| formula | system | method | remark | specific surface energy (mean of both faces) [J m-2] | ΔE_tot w.r.t. the bulk P21/c phase [meV per cation] | ΔE_bulk of the parent phase relative to the m-phase (P21/c) [meV per cation] |
|---|---|---|---|---|---|---|
| slab model of the tetragonal ZrO2 (101) surface (P42/nmc, free-standing, 10 cation layers) | indexing cell: 3.6 × 3.6 × 5.2 Å, adsorbates: none | one-shot HSE06 on r2SCAN+rVV10 orbitals and geometries | not checked against measurements | 1.16 | 261.5 | 96.6 |